Calculated properties

## monoclinic Y4MgSe7 (Cm), uniaxial strain ε = +3% along [010]
DFT (PBEsol) results
longest distance from Mg to its first shell of neighbours: 2.782 Å
mean transverse strain: -0.784 %